Calculated properties

We ran DFT (LDA) on Al5CuMoTa (space group P4/mmm) (remark: doubtful: it includes the strain energy of another functional's geometry) and found that its formation energy per atom is -0.2 eV/atom.
We ran DFT (r2SCAN) on Sn7ZnO8 (space group Cm) (remark: doubtful: it includes the strain energy of another functional's geometry) and found that its formation energy per atom is -1.3 eV/atom.